Simulation summary

According to r²SCAN+D3(BJ), CH6F6N3As (R-3m) (at 4.5 GPa) (remark: without LO-TO splitting) has a highest-frequency Γ mode without LO–TO splitting of 3725 cm-1.
At the PET-OMat-S (machine-learned potential) level, Sb₄AlP₅ (I4̄m2, no. 119) (remark: without LO-TO splitting) shows a highest-frequency Γ mode without LO–TO splitting of 403 cm-1.
At the MACE-MPA-0 (machine-learned potential) level, HfAuAg (I4mm, no. 107) (remark: without LO-TO splitting) shows a highest-frequency Γ mode without LO–TO splitting of 167 cm-1.
At the r²SCAN+D3(BJ) level, C22H12N2O2S (P-1) (at 1 GPa) (remark: without LO-TO splitting) shows a highest-frequency Γ mode without LO–TO splitting of 3272 cm-1.
At the Hartree-Fock level, AgHF₂ (P6₃/mmc, no. 194) (remark: without LO-TO splitting) shows a highest-frequency Γ mode without LO–TO splitting of 1648 cm-1.
At the rVV10 level, C₁₀H₁₂As₂O₄ (P1̄, no. 2) (remark: without LO-TO splitting) shows a highest-frequency Γ mode without LO–TO splitting of 3102 cm-1.
According to MACE-MPA-0 (machine-learned potential), BeHg₃S₄ (P4̄3m, no. 215) (remark: without LO-TO splitting) has a highest-frequency Γ mode without LO–TO splitting of 432 cm-1.
According to DFT-PBEsol, TaRuFeIn (F4̄3m, no. 216) (remark: without LO-TO splitting) has a highest-frequency Γ mode without LO–TO splitting of 243 cm-1.
At the DFT-PBEsol level, a two-dimensional crystal of HfZrS₂Te₂ (+0.5% uniaxial strain in its plane, at right angles to a shortest lattice vector) (remark: without LO-TO splitting) shows a highest-frequency Γ mode without LO–TO splitting of 304 cm-1.
According to DFT-PBEsol, MnFePd₃Ni₃ (C2/m, no. 12) (remark: without LO-TO splitting) has a highest-frequency Γ mode without LO–TO splitting of 290 cm-1.
At the HSE06+D3(BJ) level, C2Cl16Si6 (P-1) (at 1.5 GPa) (remark: without LO-TO splitting) shows a highest-frequency Γ mode without LO–TO splitting of 911 cm-1.
According to DFT-PBEsol, ZnNi3S4 (P-43m) (remark: without LO-TO splitting) has a highest-frequency Γ mode without LO–TO splitting of 337 cm-1.
At the PET-MAD-S 1.6 (machine-learned potential) level, Ti₂WAl₂ (P4/mbm, no. 127) (remark: without LO-TO splitting) shows a highest-frequency Γ mode without LO–TO splitting of 505 cm-1.
According to DFT-PBEsol, Na₂AgAuTe₂ (P6̄m2, no. 187) (remark: without LO-TO splitting) has a highest-frequency Γ mode without LO–TO splitting of 168 cm-1.
According to MACE-MPA-0 (machine-learned potential), NaFeP (P4/nmm) (remark: without LO-TO splitting) has a highest-frequency Γ mode without LO–TO splitting of 339 cm-1.
According to MACE-MPA-0 (machine-learned potential), MnFeCo₁₆ (C2/m, no. 12) (remark: without LO-TO splitting) has a highest-frequency Γ mode without LO–TO splitting of 231 cm-1.